DFT results

Ge3Nd2Zn6 in P-62m, hexagonal | r²SCAN | mean imaginary relative permittivity ε″ due to interband transitions in the 800–2500 nm range: 20.0 | average C_abs/V of a small sphere in water (λ = 700–1350 nm): 2.14 μm² per μm³ | average C_abs/V of a small sphere in water (λ = 400–700 nm): 8.3 μm² per μm³
CuScSi in P-62m, hexagonal | r²SCAN | mean imaginary relative permittivity ε″ due to interband transitions in the 800–2500 nm range: 24.6 | average C_abs/V of a small sphere in water (λ = 700–1350 nm): 4.4 μm² per μm³ | average C_abs/V of a small sphere in water (λ = 400–700 nm): 12.9 μm² per μm³
Ni8Pd3As4 in Fm-3m | r²SCAN | mean imaginary relative permittivity ε″ due to interband transitions in the 800–2500 nm range: 51.2 | average C_abs/V of a small sphere in water (λ = 700–1350 nm): 4.3 μm² per μm³ | average C_abs/V of a small sphere in water (λ = 400–700 nm): 17.4 μm² per μm³
Mn4FeGe in Cmmm | r²SCAN | mean imaginary relative permittivity ε″ due to interband transitions in the 800–2500 nm range: 36.0 | average C_abs/V of a small sphere in water (λ = 700–1350 nm): 3.4 μm² per μm³ | average C_abs/V of a small sphere in water (λ = 400–700 nm): 14.3 μm² per μm³
B2FeMn in Amm2, orthorhombic | r²SCAN | mean imaginary relative permittivity ε″ due to interband transitions in the 800–2500 nm range: 24.4 | average C_abs/V of a small sphere in water (λ = 700–1350 nm): 5.3 μm² per μm³ | average C_abs/V of a small sphere in water (λ = 400–700 nm): 15.1 μm² per μm³
ScZr3 in P63/mmc, hexagonal | r²SCAN | mean imaginary relative permittivity ε″ due to interband transitions in the 800–2500 nm range: 42.9 | average C_abs/V of a small sphere in water (λ = 700–1350 nm): 4.3 μm² per μm³ | average C_abs/V of a small sphere in water (λ = 400–700 nm): 12.5 μm² per μm³